formula & space group & system & theory & remark & result & expt. \\
\hline
3R-WS2 & R3m & - & DFT-LDA & - & calculated minimum direct energy gap 1.978 eV & smallest direct gap 2.06 eV (3R, 77 K, A exciton transition energy, exciton binding not added) \\
ordered Ba0.25Sr0.75FCl & I4mm, tetragonal & - & SevenNet-l3i5+D3(BJ) (machine-learned potential) & - & atomic volume 21 A^3/atom & - \\
Ni (110) & - & slab thickness = 3.7 Å & DFT (PBEsol) & - & electron work function 4.6 eV & work function 5.04 eV (fcc, single crystal, (110) face, photoemission) \\
orthorhombic BaTiO3 & - & neutral oxygen vacancy (next to 1 Ti), 30 atoms per supercell & DFT (PBE) & - & largest displacement of a host atom 0.334 angstrom & - \\
L-SbOF & - & neutral antimony vacancy, vs. pure elements, 24 atoms/cell & PBEsol+D3(BJ) & doubtful: it includes the strain energy of another functional's geometry & formation enthalpy 5.7 eV & - \\
cubic Cs3AlF6 (110) & - & slab thickness = 13.0 Å & DFT (PBEsol) & - & E_surf 0.2 J m⁻² & - \\
PtPdTe4 & P2/m, monoclinic & neutral tellurium vacancy (next to 2 Pd and 1 Pt), 24 atoms per supercell & DFT (PBEsol) & - & DOS within ~0.4 eV of E_F 0.456 states/eV per atom & - \\
K6MgO4 & P63mc, hexagonal & neutral lithium interstitial, 44 atoms per supercell & DFT (PBEsol) & - & calculated largest energy gap near the Fermi level 1.779 eV; calculated HOMO-LUMO gap 0.000 eV & - \\
B1 MnO (001) & - & slab thickness = 6.7 Å & rigid-ion Morse (force field) & not the ground state & E_surf 1.0 J m⁻² & - \\
pyrochlore-type La2Zr2O7 & - & - & r2SCAN meta-GGA & - & lattice constant a 10.81 angstrom; crystallographic density D_x 6.015 g/cm³; mean distance to the closest neighbouring atom 2.170 angstrom; average distance between La and its 8 nearest neighbours 2.564 angstrom & a = 10.868 Å (pyrochlore, powder, XRD Rietveld refinement), density 6.05 g/cm³ \\
Hf2ZrSe6 & C2/m, monoclinic & - & PET-MAD-S 1.6+D3(BJ) (machine-learned potential) & - & atomic volume 25 A^3/atom & - \\
IrCu (11-20) & P-6m2, hexagonal & slab thickness = 8.0 Å & DFT (PBEsol) & - & DOS within ~0.2 eV of E_F 1.118 states/eV per atom & - \\
γ-ZrH (101) & - & slab thickness = 8.2 Å & DFT (PBE) & - & z_max − z_min of the slab's atomic positions 7.076 angstrom; shortest interatomic contact 1.988 angstrom & - \\
KFeCl4 & P21/c, monoclinic & - & MACE-MPA-0 (machine-learned potential) & - & VRH shear modulus G 3.84 GPa; aggregate Young's modulus Y (VRH) 10.19 GPa; polycrystalline Poisson's ratio ν (Hill average) 0.326 & - \\
ScInN2 & R-3m & neutral N vacancy (next to 6 Sc), 32-atom cell, from the pure elements & SevenNet-0 (machine-learned potential) & - & formation enthalpy 4.2 eV & - \\
CaInAlO4 (11-20) & R3m, rhombohedral & slab thickness = 6.8 Å & DFT (PBEsol) & - & E_surf 0.7 J m⁻² & - \\
MgO (110) & - & slab thickness = 6.0 Å & PBEsol+D3(BJ) & - & E_surf 3.0 J m⁻² & MgO (Fm-3m): mean surface energy 1 J/m² (298 K) \\
TiSn2S4Se2 & Cm & sheet, 1 layer & MACE-MPA-0+D3(BJ) (machine-learned potential) & - & cleavage energy 0.5 J m⁻² & - \\
Y2O3 (010) & Pccn, orthorhombic & slab thickness = 12.1 Å & r2SCAN meta-GGA & - & E_surf 0.7 J m⁻² & Y2O3 (cubic, Ia-3): mean surface energy 1.66 J/m² (surface enthalpy) \\
YAlO3 & R-3c & - & SevenNet-l3i5 (machine-learned potential) & - & formation energy from the elements -3.3 eV/atom & YAlO3 (perovskite, Pnma): formation enthalpy -1813.4 kJ/mol (298 K) \\
In2GaP3 & P3m1, trigonal & - & B3LYP & - & calculated largest energy gap near the Fermi level 1.695 eV; calculated HOMO-LUMO gap 1.695 eV & - \\
In2GaAl3P3As3 (010) & Cm, monoclinic & slab thickness = 18.2 Å & PBEsol+D3(BJ) & - & CBM depth below vacuum 4.2 eV & - \\
ZrRuSi2 (010) & Pmc21, orthorhombic & slab thickness = 7.1 Å & DFT (PBE) & - & calculated electronic band gap 0.0 eV & - \\
rutile GeO2 (001) & - & slab thickness = 5.8 Å & r2SCAN meta-GGA & - & E_surf 1.4 J m⁻² & - \\
PdAg2 (001) & Immm, orthorhombic & slab thickness = 4.3 Å & revPBE & - & electron work function 4.3 eV & - \\
ordered Ga0.5Al0.5N & R3m, rhombohedral & lead incorporated on the aluminum sublattice, site fraction 1/7 & PBE+D3(BJ) & - & net μ_spin per cell 0.926 μ_B; largest local spin magnetic moment μ_spin 0.258 μ_B & - \\
ordered W0.5Mo0.5Se2 & Pmma, orthorhombic & sheet, 2-layer-thick film & PBE+D3(BJ) & - & effective mass of electrons 0.69 m_0 & - \\
HfO2 & - & (100) film, thickness t ≈ 7 Å & DFT (PBEsol) & - & ionisation energy 5.8 eV & - \\
ordered Hf0.75Ti0.25C (110) & P4/mmm, tetragonal & slab thickness = 4.5 Å & DFT (PBEsol) & - & E_surf 2.0 J m⁻² & - \\
CaMgFeH6 & F-43m, cubic & indium incorporated on the iron sublattice, site fraction 1/4 & PW91 & doubtful & net μ_spin per cell 0.407 μ_B; largest local spin magnetic moment μ_spin 0.096 μ_B & - \\
ScZr & P3m1 & - & rSCAN & - & DOS within ~0.4 eV of E_F 1.280 states/eV per atom & - \\
RuO2 & P42/mnm & neutral C interstitial, 24-atom cell, Ru-rich & r2SCAN+rVV10 & doubtful: it includes the strain energy of another functional's geometry & formation enthalpy 3.1 eV & - \\